Calculated properties

| formula | space group | case | functional | ΔE_sub [eV] |
|---|---|---|---|---|
| Cu4PdSb | F-43m | Pt substituting for Cu (Pt_Cu), 1 in 16 | r2SCAN | -0.2 |
| MgTiCu4In2 | P4/mmm | Hf substituting for Ti, 1 in 4 | r²SCAN+SOC | -0.1 |